Computed values

* trifluorophosphine (PF3) (Cm, No. 8): HSE06+D3 volume 18.1 Å3/atom